Simulation summary

Crystal	Symmetry	Theory	Energy difference ΔE (non-polar reference minus polar structure) [meV per atom]
RhSi$_{3}$P$_{3}$	P2$_{1}$	DFT (r2SCAN)	388